First-principles data

With PBEsol, we obtain for S5Sc6Si (C2/m, monoclinic) a N(E) within ~0.4 eV of EF of 0.424 states/eV per atom, a polycrystalline shear modulus in the Voigt-Reuss-Hill approximation of 61.86 GPa, a Young's modulus E in the Hill approximation of 154.4 GPa, a νH of 0.248, a longitudinal wave speed cL in a polycrystal of 7.146 km s⁻¹ and a transverse sound velocity vt of the polycrystalline aggregate of 4.135 km s⁻¹.
With HISS+SOC, we obtain for the (100) surface of CaAg3In (I4mm) (6.2 Å film) a calculated band-gap energy of 0.00 eV.